Calculated properties

PBEsol run on monoclinic Sc5ZrSb6 (scandium zirconium antimonide) (C2/m) finished: cell volume per atom = 24 Å^3/atom
HSE06 run on Cu2CdHfS4 (Fmm2) finished: electron effective mass = 0.69 m_0
MS-PBEl run on monoclinic Mo4S4Se3Te (Cm), neutral interstitial Te, 24-atom supercell, referenced to the pure elements (remark: doubtful: it includes the strain energy of another functional's geometry) finished: ΔEf = 3.3 eV
PBEsol run on Zr4ZnGa (I422), neutral Zr interstitial, 24-atom cell finished: electronic density of states near the Fermi level (within about 0.4 eV) = 0.854 states/eV per atom
r²SCAN run on tetragonal MoGaO4 (molybdenum gallium oxide) (I41md) finished: maximum atom-resolved spin moment = 0.611 μB
r²SCAN+SOC run on orthorhombic Au-Cu compound Au13Cu3 (Amm2), neutral Au vacancy (site 2 of 7), Au-rich case, periodic cell with 32 atoms (remark: doubtful: it includes the strain energy of another functional's geometry) finished: ΔEf = 0.5 eV
PBEsol run on monoclinic In4GaAl3P8 (indium gallium aluminum phosphide) (Cm), neutral P-on-In antisite defect (site 2 of 3), 32 atoms per supercell finished: theoretical largest energy gap near the Fermi level = 0.487 eV, theoretical electronic gap between occupied and empty levels = 0.160 eV
PBEsol run on tetragonal Ir-Rh compound Ir3Rh2 (I4/mmm), (110) facet, d_slab = 5.7 Å finished: electronic density of states near the Fermi level (within about 0.2 eV) = 1.361 states/eV per atom
PBEsol run on La5PSb4 (I4/mmm), (100) surface, 9.0 Å film finished: work function φ = 3.5 eV
r²SCAN run on CeU3B3C5 (Pmm2) finished: density = 10.97 g cm⁻³, mean distance to the closest neighbouring atom = 1.814 Å, unit cell dimension a = 3.280 Å, lattice parameter b = 3.679 Å, c = 11.88 Å, U–neighbour distance averaged over the 11 closest atoms = 2.612 Å
MEAM (force field) run on tetragonal Co-Pt compound Co3Pt5 (P4/mmm) (remark: without LO-TO splitting) finished: highest phonon wavenumber at q = 0 (without LO–TO splitting) = 215 cm-1
optB88-vdW run on tetragonal Zr-Pt-Cu compound Zr4PtCu (P4/mmm), (110) facet, d_slab = 7.0 Å finished: electronic density of states near the Fermi level (within about 0.2 eV) = 1.436 states/eV per atom
LDA run on tetragonal Al5N4P (I-4m2), neutral interstitial N, 50 atoms per supercell finished: electronic density of states near the Fermi level (within about 0.4 eV) = 0.065 states/eV per atom
r²SCAN+D3(BJ) run on triclinic Zr5S2Se8 (P-1), substitutional Sb impurity at the S site, 1/4 substitution finished: unit cell dimension a = 3.776 Å, lattice parameter b = 7.180 Å, c = 14.47 Å, average nearest-neighbor distance at the 3-coordinate dopant site = 2.904 Å, atomic volume change ΔΩ/Ω0 = 0.108 %
r²SCAN run on Sc2O (scandium oxide), slab cut parallel to the (101) plane, t ≈ 12 Å, outermost Sc atoms replaced with La finished: work function φ = 2.5 eV
MS0 run on tetragonal La-Ir-Pd-Ga compound LaIrPdGa2 (P4/nmm) (remark: doubtful: it includes the strain energy of another functional's geometry) finished: ΔHf = -0.8 eV/atom
PBEsol+DMFT run on tetragonal nickel gallate (I41/amd), substitutional Pb impurity at the Ga site, 1/8 substitution finished: largest lasting magnetic moment of any d shell in the paramagnetic regime = 1.939 μB, largest instantaneous d-shell magnetic moment = 1.959 μB
rev-vdW-DF2 run on orthorhombic In2Ga3Al2Sb7 (indium gallium aluminum antimonide) (Imm2), neutral In-on-Al antisite defect (site 2 of 2), 28-atom supercell, referenced to the pure elements (remark: doubtful: it includes the strain energy of another functional's geometry) finished: ΔEf = 0.3 eV
SG4 run on Rb2CdO2 (Pbcn), (001) surface, 12.6 Å film finished: CBM depth below vacuum = 1.5 eV
PBEsol run on triclinic Sr3Pd3Si (strontium palladium silicide) (P-1), neutral Sr vacancy (next to 6 Pd and 2 Si), 28 atoms per supercell finished: electronic density of states near the Fermi level (within about 0.4 eV) = 0.462 states/eV per atom
SOGGA run on Ta2AgF12 (P-1), O substituting for F (site 4 of 6), 1 in 24 (remark: doubtful: it includes the strain energy of another functional's geometry) finished: energy of substitution = 2.6 eV
MVS run on monoclinic YScTa2Ir4P4 (Pm) finished: theoretical band-gap energy = 1.1 eV
PBEsol run on tetragonal Sc5GeS4 (I4/m) (remark: without LO-TO splitting) finished: highest phonon wavenumber at q = 0 (without LO–TO splitting) = 320 cm-1
vdW-DF-cx run on MoRh3Al2 (P4/mmm), (110) surface, 4.0 Å film (remark: doubtful: it includes the strain energy of another functional's geometry) finished: surface energy = 2.7 J/m2